Computed values

Crystal	Space group	System	Method	Vacuum work function [eV]
Hf2TaS4Se2	C2/m	nanosheet, 3 layers	r2SCAN+D3(BJ)	5.21